Computed values

LDA gives Mn<sub>2</sub>SnMoO<sub>7</sub> (space group Cm, No. 8) (-1% biaxial strain parallel to (001)) a longest Sn bond length in the first coordination shell of 2.225 angstrom and a lattice strain perpendicular to the (001) planes of 1.012 %. mBJ predicts that In<sub>2</sub>Ga<sub>3</sub>AlAs<sub>6</sub> (space group Cm, No. 8) has a computed direct band gap of 1.180 eV.